DFT-HSE06 gives the (110) surface of Ga2AlVO6 (C2/c) (ending in O over V, from the bulk band edges) an electron affinity of 3.31 eV.

DFT-r2SCAN gives the (111) surface of antifluorite Li2Se (Fm-3m) (ending in Li over Se, from the bulk band edges) an electron affinity of 1.23 eV.

DFT-HSE06 gives the (1 0 1) face of Cd$_{2}$GeSiP$_{4}$ (No. 82) (terminated by a half-occupied layer of P, with Cd beneath, from the bulk band edges) an electron affinity of 3.09 eV.

DFT-r2SCAN gives the (1 0 0) face of barium hafnium titanium oxide Ba$_{4}$Hf$_{3}$TiO$_{12}$ (No. 38) (TiO$_{2}$-terminated, with BaO beneath, from the bulk band edges) an electron affinity of 3.10 eV.

r2SCAN+rVV10 gives the (2 1 0) face of ordered Mg$_{0.25}$Cd$_{0.75}$S (No. 215) (terminated by a half-occupied layer of Cd, with a half-occupied layer of S, Mg (out of MgCd) and 2 S beneath, from the bulk band edges) an electron affinity of 3.96 eV.

DFT-HSE06 gives the (0 0 1) face of strontium aluminum oxide SrAl$_{2}$O$_{4}$ (No. 5) (Sr-terminated, with O beneath, from the bulk band edges) an electron affinity of 1.12 eV.

DFT-HSE06 gives the (10$\bar{1}$1) face of Tl$_{2}$SnAs$_{2}$S$_{6}$ (No. 147) (S-terminated, with Tl beneath, from the bulk band edges) an electron affinity of 4.50 eV.

DFT-r2SCAN gives the (1 0 1) face of marcasite-type RuAs$_{2}$ (No. 58) (As-terminated, with Ru beneath, from the bulk band edges) an electron affinity of 4.41 eV.

DFT-r2SCAN gives the (1 1 0) face of BaBiO$_{2}$I (No. 63) (Ba-terminated, with I beneath, from the bulk band edges) an electron affinity of 1.14 eV.

DFT-r2SCAN predicts that the (0 0 1) face of chromium thorium sulfide CrThS$_{3}$ (No. 62) (terminated by 2 S, with S beneath, from the bulk band edges) has an electron affinity of 3.71 eV.

DFT-HSE06 gives the (113) surface of BiMnVO5 (P-1) (ending in Bi0.5O (out of BiMnVO5) over half a plane of BiMnVO5, Bi0.5MnVO4 (out of BiMnVO5) and BiMnVO5, from the bulk band edges) an electron affinity of 3.12 eV.

r2SCAN+U predicts that the (01$\bar{1}$2) face of ilmenite-type MnSnO$_{3}$ (O-terminated, with O and Mn beneath, from the bulk band edges) has an electron affinity of 3.94 eV.

DFT-HSE06 gives the (1 0 0) face of podlesnoite (BaCa$_{2}$(CO$_{3}$)$_{2}$F$_{2}$) (BaF$_{2}$-terminated, with CaO beneath, from the bulk band edges) an electron affinity of -0.36 eV.

DFT-HSE06 gives the (111) surface of antifluorite Mg2Ge (Fm-3m) (ending in Mg over Ge, from the bulk band edges) an electron affinity of 2.81 eV.

DFT-HSE06 predicts that the (1 0 0) face of KNOF$_{2}$ (No. 62) (N-terminated, with O beneath, from the bulk band edges) has an electron affinity of 2.34 eV.

DFT-HSE06 predicts that the (0 2 1) face of thallium copper hafnium sulfide TlCuHfS$_{3}$ (No. 63) (Cu-terminated, with S beneath, from the bulk band edges) has an electron affinity of 3.34 eV.

DFT-HSE06 predicts that the (0 0 1) face of monazite-type YPO$_{4}$ (terminated by a half-occupied layer of O, with Y beneath, from the bulk band edges) has an electron affinity of 1.14 eV.

DFT-r2SCAN predicts that the (11$\bar{2}$0) face of SrInAsO (No. 186) (SrInAsO-terminated, with SrInAsO beneath, from the bulk band edges) has an electron affinity of 2.95 eV.

DFT-r2SCAN gives the (10$\bar{1}$1) face of barium calcium ruthenium oxide Ba$_{3}$CaRuO$_{6}$ (No. 167) (Ba-terminated, with O beneath, from the bulk band edges) an electron affinity of 1.92 eV.

DFT-r2SCAN gives the (1 1 0) face of Ag$_{2}$GeS$_{3}$ (No. 36) (GeS$_{2}$-terminated, with Ag beneath, from the bulk band edges) an electron affinity of 4.93 eV.

DFT-HSE06 gives the (101) surface of Ag2InGaSe4 (I-4) (ending in Se over In, from the bulk band edges) an electron affinity of 4.85 eV.

DFT-r2SCAN predicts that the (20-1) surface of Ba2Nb6O15(TeO3)2 (C2/m) (ending in half a plane of O over O, from the bulk band edges) has an electron affinity of 4.97 eV.

DFT-r2SCAN gives the (0 1 0) face of yttrium vanadium oxide YVO$_{4}$ (No. 63) (terminated by a half-occupied layer of Y, with 2 O beneath, from the bulk band edges) an electron affinity of 3.47 eV.

DFT-r2SCAN predicts that the (10$\bar{1}$0) face of barium zinc niobium oxide Ba$_{3}$ZnNb$_{2}$O$_{9}$ (No. 164) (terminated by a half-occupied layer of BaZnO, with 2 O beneath, from the bulk band edges) has an electron affinity of 1.86 eV.

DFT-r2SCAN predicts that the (001) surface of CrFeP (Pnma) (ending in Cr over P, from the bulk band edges) has an electron affinity of 3.78 eV.

r2SCAN+U predicts that the (0 0 1) face of magnesium vanadium oxide Mg$_{2}$VO$_{4}$ (No. 141) (terminated by a half-occupied layer of Mg$_{2}$O$_{4}$, with V and Mg$_{2}$O$_{4}$ beneath, from the bulk band edges) has an electron affinity of 4.10 eV.

DFT-r2SCAN gives the (001) surface of BaAl2O4 (P212121) (ending in Ba2O2 over Al2O3, from the bulk band edges) an electron affinity of 0.37 eV.

r2SCAN+rVV10 gives the (1 0 1) face of Na$_{5}$H$_{29}$I$_{2}$O$_{24}$ (No. 2) (terminated by 3 H, with H beneath, from the bulk band edges) an electron affinity of 3.56 eV.

r2SCAN+rVV10 gives the (010) surface of RbCaBr3 (Pnma) (ending in Br over Ca, from the bulk band edges) an electron affinity of 1.56 eV.

DFT-HSE06 predicts that the (001) surface of Sr2Sb2O2S3 (C2/m) (ending in half a plane of S over Sb, from the bulk band edges) has an electron affinity of 3.74 eV.

r2SCAN+U predicts that the (1 1 0) face of alpha-MnMoO4-type CrVO$_{4}$ (O-terminated, with O and Cr beneath, from the bulk band edges) has an electron affinity of 4.15 eV.

DFT-r2SCAN predicts that the (1 1 0) face of Cu$_{2}$ZnSiSe$_{2}$S$_{2}$ (No. 5) (terminated by a half-occupied layer of Se, with Zn beneath, from the bulk band edges) has an electron affinity of 3.94 eV.